Simulation summary

Formula, System, Theory, Remark, Result
amorphous SiO2 surface bearing 4.1 OH groups per nm², "MoOF4 adsorbed on a full inhibitor layer of (dimethylamino)trimethylsilane (bound by SiMe3(NMe2) + H* → SiC3H9* + C2H7N; 2.8 per nm²), less one molecule per cell,, 1.45 nm² periodic slab model", transition-state theory on optB88-vdW//r2SCAN+rVV10, not checked against measurements; one patch of a glass that a learned potential made; the slab has a lower form; with estimated vibrations, Arrhenius activation energy for molecular desorption (400 °C) 0.79 eV; base-10 logarithm of the rate constant for desorption of the intact molecule in s⁻¹ at 250 °C 9.5; base-10 logarithm of the rate constant for desorption of the intact molecule in s⁻¹ at 400 °C 11.2; base-10 logarithm of the rate constant for desorption of the intact molecule in s⁻¹ at 550 °C 12.3
clean ruthenium (0001) surface, "tetrakis(ethylmethylamido)hafnium adsorbed, 1.01 nm² periodic slab model", transition-state theory on optB88-vdW//r2SCAN+rVV10, not checked against measurements; crowded by its periodic images, Arrhenius activation energy for molecular desorption (250 °C) 3.11 eV; base-10 logarithm of the rate constant for desorption of the intact molecule in s⁻¹ at 150 °C -13.3; base-10 logarithm of the rate constant for desorption of the intact molecule in s⁻¹ at 250 °C -6.2; base-10 logarithm of the rate constant for desorption of the intact molecule in s⁻¹ at 350 °C -1.4; base-10 logarithm of the rate constant for desorption of the intact molecule in s⁻¹ at 450 °C 2.1
amorphous Si3N4 with 4.3×10¹⁴ cm⁻² NH2 and 4.3×10¹⁴ cm⁻² NH, "(cyclopentadienyl)tris(dimethylamido)hafnium adsorbed on a full inhibitor layer of pivalic acid (bound by tBuCOOH + NH2* → C5H9O2* + NH3; 3.4 per nm²), less one molecule per cell,, 1.16 nm² periodic slab model", transition-state theory on ωB97M-V//r2SCAN+rVV10, not checked against measurements; one patch of a glass that a learned potential made; the slab has a lower form; with estimated vibrations, Arrhenius activation energy for molecular desorption (250 °C) 0.81 eV; base-10 logarithm of the rate constant for desorption of the intact molecule in s⁻¹ at 150 °C 9.5; base-10 logarithm of the rate constant for desorption of the intact molecule in s⁻¹ at 250 °C 11.3; base-10 logarithm of the rate constant for desorption of the intact molecule in s⁻¹ at 350 °C 12.6
clean TiN(100) surface, "bis(ethylcyclopentadienyl)ruthenium adsorbed on a full inhibitor layer of 3-hexyne (bound by hexyne → C6H9* + ½ H2; 2.8 per nm²), 1.78 nm² periodic slab model", transition-state theory on optB88-vdW//r2SCAN+rVV10, not checked against measurements; its electronic state is in doubt; with estimated vibrations, Arrhenius activation energy for molecular desorption (250 °C) 0.81 eV; base-10 logarithm of the rate constant for desorption of the intact molecule in s⁻¹ at 150 °C 8.6; base-10 logarithm of the rate constant for desorption of the intact molecule in s⁻¹ at 250 °C 10.5; base-10 logarithm of the rate constant for desorption of the intact molecule in s⁻¹ at 350 °C 11.7
amorphous HfO2 with 6.7 OH per nm², "butanal adsorbed, 1.19 nm² cell", transition-state theory on rev-vdW-DF2//r2SCAN+rVV10, not checked against measurements; one patch of a glass that a learned potential made, Arrhenius activation energy for molecular desorption (250 °C) 0.90 eV; base-10 logarithm of the rate constant for desorption of the intact molecule in s⁻¹ at 150 °C 7.0; base-10 logarithm of the rate constant for desorption of the intact molecule in s⁻¹ at 250 °C 9.1; base-10 logarithm of the rate constant for desorption of the intact molecule in s⁻¹ at 350 °C 10.5; base-10 logarithm of the rate constant for desorption of the intact molecule in s⁻¹ at 450 °C 11.5
clean tungsten (110) surface, "bis(ethylcyclopentadienyl)ruthenium adsorbed on a full inhibitor layer of trimethoxy(propyl)silane (bound by Si(nPr)(OMe)3 → SiC5H13O2* + CH2O* + ½ H2; 2.0 per nm²), less one molecule per cell,, 1.48 nm² periodic slab model", transition-state theory on optB88-vdW//r2SCAN+rVV10, not checked against measurements; the reference layer relaxed to a lower form; with estimated vibrations, Arrhenius activation energy for molecular desorption (250 °C) 1.93 eV; base-10 logarithm of the rate constant for desorption of the intact molecule in s⁻¹ at 150 °C -4.3; base-10 logarithm of the rate constant for desorption of the intact molecule in s⁻¹ at 250 °C 0.1; base-10 logarithm of the rate constant for desorption of the intact molecule in s⁻¹ at 350 °C 3.1
clean copper (110) surface, "(dimethylamino)trimethylsilane adsorbed, 1.08 nm² periodic slab model", transition-state theory on r2SCAN+rVV10, -, "Arrhenius activation energy for molecular desorption (250 °C) 1.22 eV; log₁₀ of the Arrhenius prefactor for desorption of the intact molecule, in s⁻¹, at 250 °C 18.1; base-10 logarithm of the rate constant for desorption of the intact molecule in s⁻¹ at 150 °C 3.5; base-10 logarithm of the rate constant for desorption of the intact molecule in s⁻¹ at 250 °C 6.3; base-10 logarithm of the rate constant for desorption of the intact molecule in s⁻¹ at 350 °C 8.1; base-10 logarithm of the rate constant for desorption of the intact molecule in s⁻¹ at 450 °C 9.5"
"hydroxylated ZrO2(-111) in the monoclinic phase, with 4.5 bridging OH/nm²", "tetrakis(tert-butoxo)hafnium adsorbed, 1.33 nm² periodic slab model", transition-state theory on HSE06-D3(BJ)//r2SCAN+rVV10, not checked against measurements; includes a rearrangement of the surface, Arrhenius activation energy for molecular desorption (250 °C) 2.79 eV; base-10 logarithm of the rate constant for desorption of the intact molecule in s⁻¹ at 150 °C -8.7; base-10 logarithm of the rate constant for desorption of the intact molecule in s⁻¹ at 250 °C -2.3; base-10 logarithm of the rate constant for desorption of the intact molecule in s⁻¹ at 350 °C 2.0; base-10 logarithm of the rate constant for desorption of the intact molecule in s⁻¹ at 450 °C 5.1
bare Mo(110), "MoCl5 adsorbed on a full inhibitor layer of diethyl disulfide (bound by Et2S2 → 2 C2H5S*; 2.6 per nm²), 1.54 nm² cell", transition-state theory on rev-vdW-DF2//r2SCAN+rVV10, "not checked against measurements; the adsorbed precursor is ionized, so this holds only at about one per cell; with estimated vibrations", Arrhenius activation energy for molecular desorption (400 °C) 1.82 eV; base-10 logarithm of the rate constant for desorption of the intact molecule in s⁻¹ at 250 °C -0.7; base-10 logarithm of the rate constant for desorption of the intact molecule in s⁻¹ at 400 °C 3.2; base-10 logarithm of the rate constant for desorption of the intact molecule in s⁻¹ at 550 °C 5.7
amorphous Ta2O5 surface bearing 4.7 OH groups per nm², "MoCl5 adsorbed on a full inhibitor layer of butanethiol (bound by BuSH + OH* → C4H9S* + H2O; 3.1 per nm²), 1.27 nm² periodic slab model", transition-state theory on r2SCAN+rVV10, not checked against measurements; one patch of a glass that a learned potential made; other bonds change too; the slab has a lower form; with estimated vibrations, "Arrhenius activation energy for molecular desorption (400 °C) 1.25 eV; log₁₀ of the Arrhenius prefactor for desorption of the intact molecule, in s⁻¹, at 400 °C 16.9; base-10 logarithm of the rate constant for desorption of the intact molecule in s⁻¹ at 250 °C 4.8; base-10 logarithm of the rate constant for desorption of the intact molecule in s⁻¹ at 400 °C 7.6; base-10 logarithm of the rate constant for desorption of the intact molecule in s⁻¹ at 550 °C 9.2"
amorphous TiO2 with 4.1 OH per nm², "tetrakis(dimethylamido)hafnium adsorbed on a full inhibitor layer of trimethoxy(propyl)silane (bound by Si(nPr)(OMe)3 + H* → SiC5H13O2* + CH4O; 2.0 per nm²), 1.46 nm² cell", transition-state theory on r2SCAN+rVV10, not checked against measurements; one patch of a glass that a learned potential made; with estimated vibrations, "Arrhenius activation energy for molecular desorption (250 °C) 0.78 eV; log₁₀ of the Arrhenius prefactor for desorption of the intact molecule, in s⁻¹, at 250 °C 19.1; base-10 logarithm of the rate constant for desorption of the intact molecule in s⁻¹ at 150 °C 9.8; base-10 logarithm of the rate constant for desorption of the intact molecule in s⁻¹ at 250 °C 11.6; base-10 logarithm of the rate constant for desorption of the intact molecule in s⁻¹ at 350 °C 12.8"
amorphous Al2O3 with 7.2 OH per nm², "WCl5 adsorbed, 1.11 nm² cell", transition-state theory on HSE06-D3(BJ)//r2SCAN+rVV10, not checked against measurements; includes a surface proton's move; one patch of a glass that a learned potential made; the adsorbed molecule has a nearly broken bond; the slab has a lower form, Arrhenius activation energy for molecular desorption (250 °C) 2.30 eV; base-10 logarithm of the rate constant for desorption of the intact molecule in s⁻¹ at 150 °C -8.5; base-10 logarithm of the rate constant for desorption of the intact molecule in s⁻¹ at 250 °C -3.3; base-10 logarithm of the rate constant for desorption of the intact molecule in s⁻¹ at 350 °C 0.3; base-10 logarithm of the rate constant for desorption of the intact molecule in s⁻¹ at 450 °C 2.8
Cu2O(100) with 5.6 bridging OH per nm² (a model of copper's native oxide), "(1,3-cyclohexadiene)(p-cymene)ruthenium adsorbed, 1.43 nm² cell", transition-state theory on rev-vdW-DF2//r2SCAN+rVV10, not checked against measurements; crowded by its periodic images, Arrhenius activation energy for molecular desorption (250 °C) 0.91 eV; base-10 logarithm of the rate constant for desorption of the intact molecule in s⁻¹ at 150 °C 7.4; base-10 logarithm of the rate constant for desorption of the intact molecule in s⁻¹ at 250 °C 9.5; base-10 logarithm of the rate constant for desorption of the intact molecule in s⁻¹ at 350 °C 10.9; base-10 logarithm of the rate constant for desorption of the intact molecule in s⁻¹ at 450 °C 11.9